{"compound": "Pb2TeSe6", "space_group": "No. 162", "method": "LAK", "remark": "doubtful: it includes the strain energy of another functional's geometry", "heat of formation [eV per atom]": 0.08}
{"compound": "Li2PbSn", "space_group": "F-43m", "method": "HSE06 hybrid DFT", "heat of formation [eV per atom]": -0.16}
{"compound": "LiRuS3", "space_group": "R-3", "method": "r²SCAN+rVV10", "remark": "doubtful: it includes the strain energy of another functional's geometry", "heat of formation [eV per atom]": -0.60}
{"compound": "ordered Hf0.5Ti0.5Te2", "space_group": "No. 2", "method": "HSE06+D3(BJ)", "remark": "doubtful: it includes the strain energy of another functional's geometry", "heat of formation [eV per atom]": -0.87}
{"compound": "Ni2PtRh2Cu3", "space_group": "No. 8", "method": "HSE06 hybrid DFT", "remark": "doubtful: it includes the strain energy of another functional's geometry", "heat of formation [eV per atom]": -0.08}
{"compound": "AgLi5O4", "space_group": "No. 12", "method": "TM", "remark": "doubtful: it includes the strain energy of another functional's geometry", "heat of formation [eV per atom]": -1.53}
{"compound": "TaV3Co4Ge4", "space_group": "Pm", "method": "N12", "heat of formation [eV per atom]": -0.54}
{"compound": "Ba2InO3F", "space_group": "P4/nmm", "method": "LAK", "remark": "doubtful: it includes the strain energy of another functional's geometry", "heat of formation [eV per atom]": -2.90}
{"compound": "In2Cu3Sb", "space_group": "No. 38", "method": "DFT (PBEsol)", "heat of formation [eV per atom]": 0.13}
{"compound": "Al2AgCuTe4", "space_group": "No. 1", "method": "DFT (PBEsol)", "heat of formation [eV per atom]": -0.24}
{"compound": "InPd2Zr2As", "space_group": "No. 122", "method": "DFT (PBEsol)", "heat of formation [eV per atom]": -0.74}
{"compound": "Ag2BaSiS3Se", "space_group": "No. 4", "method": "r2SCAN meta-GGA", "heat of formation [eV per atom]": -1.05}
{"compound": "In2GaSb3", "space_group": "C2/m", "system": "C2/m order", "method": "r2SCAN meta-GGA", "heat of formation [eV per atom]": 0.00}
{"compound": "Zr6C", "space_group": "No. 162", "method": "DFT (PBEsol)", "heat of formation [eV per atom]": -0.23}
{"compound": "W2FePt9", "space_group": "P4/mmm", "method": "BLYP", "remark": "doubtful: it includes the strain energy of another functional's geometry", "heat of formation [eV per atom]": -0.08}
{"compound": "ScLaOS2", "space_group": "No. 129", "method": "DFT-LDA", "remark": "doubtful: it includes the strain energy of another functional's geometry", "heat of formation [eV per atom]": -2.67}
{"compound": "BiNaRb2", "space_group": "No. 194", "method": "r2SCAN meta-GGA", "heat of formation [eV per atom]": -0.51}
{"compound": "Au3Pt4Cr", "space_group": "No. 139", "method": "PET-OMat-S (machine-learned potential)", "heat of formation [eV per atom]": -0.04}
{"compound": "NiCo2", "space_group": "No. 164", "method": "DFT-LDA", "remark": "doubtful: it includes the strain energy of another functional's geometry", "heat of formation [eV per atom]": 0.01}
{"compound": "Ta5Ti2", "space_group": "No. 139", "method": "PET-OMAD-S (machine-learned potential)", "heat of formation [eV per atom]": 0.03}
{"compound": "RuSc2Mg", "space_group": "No. 123", "method": "r2SCAN meta-GGA", "heat of formation [eV per atom]": -0.44}
{"compound": "Sn4Ag2Au", "space_group": "No. 12", "method": "DFT-LDA", "remark": "doubtful: it includes the strain energy of another functional's geometry", "heat of formation [eV per atom]": -0.06}
{"compound": "PbSi5Ge6", "space_group": "No. 156", "method": "DFT (PBEsol)", "heat of formation [eV per atom]": 0.12}
{"compound": "Al2MoTi3", "space_group": "No. 123", "method": "r²SCAN-L", "heat of formation [eV per atom]": -0.36}
{"compound": "W2CrMn", "space_group": "Fm-3m", "method": "SevenNet-l3i5 (machine-learned potential)", "heat of formation [eV per atom]": -0.01}
{"compound": "ZrS", "space_group": "No. 194", "method": "r2SCAN meta-GGA", "heat of formation [eV per atom]": -1.79}
{"compound": "Al2Au2Sr", "space_group": "No. 129", "method": "DFT (PBEsol)", "heat of formation [eV per atom]": -0.66}
{"compound": "Mo2SnS2Se4", "space_group": "No. 156", "method": "r²SCAN+rVV10", "heat of formation [eV per atom]": -0.46}
{"compound": "C6H4ClN3", "space_group": "No. 43", "method": "HSE06+D3(BJ)", "heat of formation [eV per atom]": 0.15}
{"compound": "cubic perovskite TiCdO3", "space_group": "No. 221", "method": "DFT (PBEsol)", "heat of formation [eV per atom]": -2.17, "measured": "TiCdO3 (phase not stated): formation enthalpy = -1231 kJ/mol (298 K)"}
{"compound": "SnRhTe", "space_group": "No. 14", "method": "PET-OMat-S (machine-learned potential)", "heat of formation [eV per atom]": -0.48}
{"compound": "Ni5Li", "space_group": "No. 189", "method": "DFT (PBEsol)", "heat of formation [eV per atom]": 0.04}